First-principles data

[r2SCANh] ordered Mg₀.₆Hg₀.₄Se (I4̄m2, No. 119): calculated Eg^dir = 1.48 eV, calculated band gap including spin-orbit coupling = 1.39 eV, density = 5.27 g/cc, ΔE vs. competing phases = 10 meV per atom
[r2SCAN+D4] Ge2SiP3 (C2/m): net magnetization = 0.00 μB per atom